{"formula": "YTeCl", "case": "isolated sheet", "xc": "PET-OMat-S (machine-learned potential)", "average in-plane Young's modulus of the sheet [N/m]": 31.89}
{"formula": "tetragonal CoSnF6", "sg": "#87", "case": "antiferromagnetic order between adjacent (110) planes", "xc": "PBEsol", "average nearest-neighbor distance [Å]": 1.986}
{"formula": "Mn2RuAuSb2", "sg": "P-4m2", "xc": "MACE-MPA-0 (machine-learned potential)", "Voigt–Reuss–Hill shear modulus [GPa]": 24.14, "Young's modulus (Voigt–Reuss–Hill average) [GPa]": 66.24, "c11 [GPa]": 123.2, "c12 [GPa]": 66.17, "c13 [GPa]": 73.36, "c33 [GPa]": 105.0}
{"formula": "orthorhombic Sc2AlSb", "sg": "#63", "xc": "r2SCAN", "Debye temperature from elastic constants [K]": 338.6}
{"formula": "rhombohedral FrK2Hg3Sb2", "sg": "#166", "xc": "MS1", "remark": "doubtful: it includes the strain energy of another functional's geometry", "formation energy from the elements [eV atom⁻¹]": -0.19}
{"formula": "GaLuO3", "sg": "R3m", "xc": "HSE06", "theoretical lowest direct bandgap [eV]": 2.961}
{"formula": "cubic Ni2AuIn", "sg": "#225", "xc": "LAK", "N(E) within ~0.4 eV of EF [states/eV per atom]": 0.590}
{"formula": "trigonal HfSnSe4", "sg": "#164", "case": "-1% biaxial strain parallel to (0001)", "xc": "r2SCAN+D3(BJ)", "remark": "without LO-TO splitting", "highest-frequency Γ mode without LO–TO splitting [cm-1]": 269}